DFT results

With DFT-r2SCAN, we obtain for Ag2Sc7Te2 [Imm2, no. 44] a ⟨V_Bader⟩(Sc) of 14.9 Å^3, a ⟨V_Bader⟩(Ag) of 38.2 Å^3 and a ⟨V_Bader⟩(Te) of 38.1 Å^3.
Calculations on AgTeSeO6 [P-31c, no. 163] with DFT-r2SCAN yield a ⟨V_Bader⟩(Ag) of 18.2 Å^3, a ⟨V_Bader⟩(Te) of 9.1 Å^3, a ⟨V_Bader⟩(Se) of 9.1 Å^3 and a ⟨V_Bader⟩(O) of 13.7 Å^3.